Simulation summary

YGeSi (Cmcm) / r2SCAN meta-GGA / interband ε2 (0.5 eV): 56 / interband ε2 (0.75 eV): 30 / interband ε2 (1 eV): 22 / interband ε2 (1.25 eV): 18 / interband ε2 (1.5 eV): 19 / interband ε2 (2 eV): 14
monoclinic Ca5SnBr12 (C2/m) / r2SCAN+rVV10 / nearest neighbours (Ca–Br): 2.89 Å / nearest neighbours (Sn–Br): 2.98 Å
tetragonal Ca2RuO4 (I4/mmm) / r2SCAN meta-GGA / nearest neighbours (Ru–O): 1.92 Å / nearest neighbours (Ca–O): 2.21 Å
monoclinic Cs2CdO2 (C2/m) / r2SCAN+rVV10 / mean Bader charge (Cs): 0.79 e / mean Bader charge (Cd): 0.94 e / mean Bader charge (O): -1.26 e
SrPd6Pt6 (Immm) / r2SCAN meta-GGA / mean Bader charge (Sr): 1.46 e / mean Bader charge (Pd): 0.03 e / mean Bader charge (Pt): -0.27 e
orthorhombic YAuSnS3 (Pnma) / r2SCAN meta-GGA / energy above hull: 46 meV/atom / cohesive energy: 4.44 eV/atom / density: 5.66 g/cm³ / formation energy with spin-orbit coupling: -1.155 eV/atom
tetragonal Sc5Co4Sn (P4/mmm) / r2SCAN meta-GGA / nearest neighbours (Sc–Co): 2.69 Å / nearest neighbours (Sc–Sn): 3.09 Å
Ir2PdGa3 (P4/mmm), 193Ir Mössbauer spectrum / r2SCAN meta-GGA / isomer shift against Ir metal (Ir): -0.91 mm/s